crystal & symmetry & system & theory & remark & result \\
\hline
HfSe$_8$SnZr$_2$ & #164 & In$_{\mathrm{Hf}}$, 1 in 4 & PET-OMat-S+D3(BJ) (machine-learned potential) & - & substitution energy 3.53 eV \\
NOZr$_6$ & #148 & V$_{\mathrm{N}}^{0}$, 32-atom cell & r²SCAN & - & mean outward shift of the defect site's first shell of neighbours 0.042 Å; largest shift of a host atom 0.074 Å \\
N$_3$ScW(001) slab & #11 & 7.5 Å film & LDA & - & ionization energy 5.73 eV \\
BaBiGePt$_2$(100) slab & #11 & 9.5 Å film & HSE06 & doubtful: it includes the strain energy of another functional's geometry & surface energy 0.63 J/m2 \\
Hf$_5$Te$_4$(110) slab & #87 & 7.5 Å film & GGA-PBEsol & - & surface energy 0.62 J/m2 \\
Cr$_2$V(010) slab & #63 & 12.2 Å film & r²SCAN & - & density of states within about 0.2 eV of the Fermi level 0.755 states/eV per atom \\
ordered Cd$_{0.125}$Zn$_{0.875}$Se$_{0.25}$Te$_{0.75}$ & #25 & Cu$_{\mathrm{i}}^{0}$, 32-atom cell, from the pure elements & SG4 & doubtful: it includes the strain energy of another functional's geometry & defect formation energy 1.88 eV \\
Al$_3$CoRu$_2$(101) slab & #123 & 13.9 Å film & SevenNet-l3i5 (machine-learned potential) & - & surface energy 2.41 J/m2 \\
Hf$_2$Te(100) slab & #12 & 7.5 Å film & HSE06 & - & work function 3.95 eV \\
CaAg2Ga & Pnma & (100) surface, 11.6 Å film & MS-B86bl & doubtful & density of states within about 0.2 eV of the Fermi level 0.374 states/eV per atom \\
CsIrO$_4$Rb$_2$ & #119 & F$_{\mathrm{O}}$, 1 in 16 & HISS & - & calculated gap between filled and empty levels 1.933 eV; net spin moment of the cell 7 μB; largest spin moment on one atom 0.840 μB \\
Au$_3$Cu(100) slab & #139 & 9.9 Å film & HSE12s & - & density of states within about 0.2 eV of the Fermi level 0.216 states/eV per atom \\
clinoenstatite-type magnesium metagermanate & - & Au$_{\mathrm{Mg}}$ (site 1 of 2), 1 in 8 & GGA-PBEsol & - & net spin moment of the cell 1 μB; largest spin moment on one atom 0.498 μB \\
OSiY(11$\bar{2}$0) slab & #166 & 9.4 Å film & r²SCAN & - & work function 3.45 eV \\
ordered Sr$_{1.25}$Ca$_{0.75}$Si & #6 & Sn$_{\mathrm{Si}}$ (site 4 of 4), 1 in 8 & HSE06 & - & lattice constant a 8.167 Å; lattice constant b 5.012 Å; lattice constant c 9.305 Å; mean distance from the doped site to its 9 nearest neighbours 3.386 Å; change in volume per atom 1.934 % \\
CeMn2Si2 & I4/mmm, tetragonal & - & optPBE-vdW & - & density of states within about 0.4 eV of the Fermi level 1.521 states/eV per atom; spin polarisation near the Fermi level 9.25 %; largest spin moment on one atom 1.767 μB \\
scandium niobate (ScNbO$_4$) & #12 & - & GGA-PBEsol & - & mean electron mass 1.00 m_e \\
InPdTi$_6$ & #200 & Co$_{\mathrm{Pd}}$, 1 in 4 & r²SCAN & - & density of states within about 0.4 eV of the Fermi level 1.206 states/eV per atom \\
ordered ScSe$_{0.5}$S$_{0.5}$(11$\bar{2}$0) slab & #160 & 10.9 Å film & mTASK & - & calculated band gap 0.00 eV \\
AuGa(11$\bar{2}$0) slab & #194 & 5.8 Å film & r²SCAN & - & mean distance to the nearest neighbour 2.578 Å; distance between the film's outermost nuclei 3.701 Å; shortest distance between two atoms 2.575 Å \\
ordered In$_{0.25}$Al$_{0.75}$N & #6 & V$_{\mathrm{N}}^{0}$ (site 6 of 8), 32-atom cell & r²SCAN & doubtful: the moment doesn't fit the electron count, so bands are partly filled on this k-mesh & net spin moment of the cell 0.704 μB; largest spin moment on one atom 0.039 μB \\
inverse Heusler Mn2CoGa & F-43m & (110) surface, 4.0 Å film & N12 & - & net moment 2.01 μB/atom \\
magnesium ditelluride (MgTe$_2$) & #58 & (010) surface plane, 17.6 Å film & HISS+SOC & - & calculated smallest direct gap 1.647 eV \\
Pd$_5$Pt(100) slab & #12 & 9.0 Å film & r²SCAN & - & density of states within about 0.2 eV of the Fermi level 2.009 states/eV per atom \\